TiMoC in No. 166
functional: SevenNet-0 (machine-learned potential)
remark: doubtful: the cell is unstable against strain in DFT
K_0: 137 GPa

Mg2LaYPd2Si4 in No. 21
functional: hybrid DFT (HSE06)
K_0: 102 GPa

Cr3MnSn2 in P4mm
functional: vdW-DF2
K_0: 140 GPa

Ti4Mo3Ir in Pmmm
functional: MACE-MPA-0 (machine-learned potential)
K_0: 161 GPa

Li3Zr3Pd2PtGa3 in No. 44
functional: PET-OMat-S+D3(BJ) (machine-learned potential)
K_0: 130 GPa

Zr2Zn2Al3In in No. 69
functional: DFT (PBEsol)
K_0: 109 GPa

LiHfPtTl in No. 216
functional: hybrid DFT (HSE06)
K_0: 139 GPa

Sc4RhIn in No. 123
functional: DFT (PBEsol)
K_0: 75 GPa

Mg2Zn5STe6 in No. 160
functional: PET-OMat-S (machine-learned potential)
K_0: 40 GPa

Ba4CuAuO4Cl2 in No. 12
functional: HISS
K_0: 48 GPa

BeRu3Ti4 in Im-3m
functional: PET-OMAD-S (machine-learned potential)
K_0: 182 GPa

ZrNi2In3 in No. 191
functional: PET-OMat-S (machine-learned potential)
K_0: 109 GPa